* initially clean a-HfO2 after O → 2 F exchange at 7.5 O sites per nm², reaction O(surface) + 2 HF(g) → 2 F(surface) + H2O(g), 1.20 nm² cell: rev-vdW-DF2//r2SCAN+rVV10 (remark: not checked against measurements; a rebuilt layer, which a real surface needn't reach; one patch of a glass that a learned potential made; the slab may be too thin) mean energy change of the reaction on going from zero to this coverage -1.70 eV, incremental reaction energy, averaged from 5.0 per nm² up to this coverage -1.26 eV
* cubic Al2La (Fd-3m), stoichiometric crystal: r2SCAN + transition-state theory with r2SCAN vibrations (remark: this method missed its lab check on diffusion in compounds; a lower path may exist) activation energy for net-transport (not tracer) diffusion of Al at 300 °C 2.31 eV, lg D of Al at 100 °C, mass-transport diffusivity rather than tracer diffusivity, D in cm² s⁻¹ -32.9, lg D of Al at 300 °C, mass-transport diffusivity rather than tracer diffusivity, D in cm² s⁻¹ -22.1, lg D of Al at 400 °C, mass-transport diffusivity rather than tracer diffusivity, D in cm² s⁻¹ -19.1, frequency factor D_0 for net Al transport (not the tracer value) 0.02 cm²/s, diffusion activation volume of Al, net mass transport rather than tracer 0.96 atomic volumes
* amorphous In-Ga oxide (In:Ga = 1:1), O atom (bonded to 3 In and 1 Ga; 3.43 Å from the defect) at an O vacancy (charge +2; the missing O was bonded to 1 In and 2 Ga; nearest metals Ga at 1.9 Å, In at 2.5 Å, Ga at 2.7 Å, In at 3.4 Å and Ga at 3.5 Å): LAK on r2SCAN geometries (remark: such values missed their lab check; a learned potential made the glass; includes a lasting rearrangement of the glass) ¹⁷O quadrupole coupling C_Q (eQV_zz/h) 2.88 MHz
* HCO/MoSi2(110) (tetragonal phase, Mo/Si-terminated): optB88-vdW//rev-vdW-DF2 (remark: the same calculation in rev-vdW-DF2 missed its lab check) formation energy (gas-phase references: CH4, H2O, H2) 0.61 eV
* fluorinated monoclinic HfO2(-111), with 18.3 F per nm², reaction Hf(HCOO)* + F* + HCOOH(g) → Hf(HCOO)2* + HF(g) at a top Hf atom (originally bonded to already come out onto the surface, 6.3 Å from its site, and has 6 F), in a rebuilt form of the surface, 1.31 nm² cell: RPBE//r2SCAN+rVV10 (remark: not checked against measurements; the surface has many rebuilt forms, and lower ones may exist; the surface is metastable, as it has a lower form) ΔE_uptake of the ligand 0.07 eV
* non-crystalline In–Ga–Zn oxide with [In]:[Ga]:[Zn] = 4:1:1, In atom (bonded to 6 O; 3.82 Å from the defect) at an O vacancy holding two H (charge 0; as two H on metals; the missing O was bonded to 2 In, 1 Ga and 1 Zn; nearest metals Ga at 2.0 Å, In at 2.4 Å, Zn at 2.4 Å, In at 2.5 Å and In at 3.2 Å): LAK on r2SCAN geometries (remark: such values missed their lab check, which had only other elements; a learned potential made the glass) ¹¹⁵In quadrupolar coupling constant C_Q 143 MHz
* fourth transition state in the aqueous cleavage of the Si-O bond of SiF3-OSi(CH3)3 (a cluster model of a silylated oxide or low-k film) by acid hydrolysis with H3O⁺, 3 further explicit waters, etchant at 1 mol/L, associative path; at this point: Si-O breaks: B3LYP-D4/C-PCM (remark: the vibrations don't confirm a saddle) internuclear distance of the scissile Si–O bond to the leaving group 2.466 angstrom, imag. freq. (abs. value) 23 cm-1
* Rh (111), bare, butanethiol adsorbed, 0.99 nm² cell: transition-state theory on optB88-vdW//r2SCAN+rVV10 (remark: not checked against measurements; its electronic state is in doubt; r2SCAN+rVV10's magnetism here may be an artefact) Arrhenius E_a for molecular desorption at 250 °C 1.55 eV, base-10 logarithm of the rate constant for desorption of the intact molecule in s⁻¹ at 150 °C -0.4, base-10 logarithm of the rate constant for desorption of the intact molecule in s⁻¹ at 250 °C 3.1, base-10 logarithm of the rate constant for desorption of the intact molecule in s⁻¹ at 350 °C 5.5, base-10 logarithm of the rate constant for desorption of the intact molecule in s⁻¹ at 450 °C 7.2